Calculated properties

Task: estimate the r²SCAN result for HoCoIn5 [P4/mmm].
Answer: DOS near E_F (about ±0.4 eV) 0.751 states/eV per atom, spin polarization P close to the Fermi level -51.12 % and highest spin moment of any atom 3.494 Bohr magnetons

Q: What does PBEsol give for Rb2AgBr3Cl [Amm2]?
A: The DOS near E_F (about ±0.4 eV) is 0.325 states/eV per atom.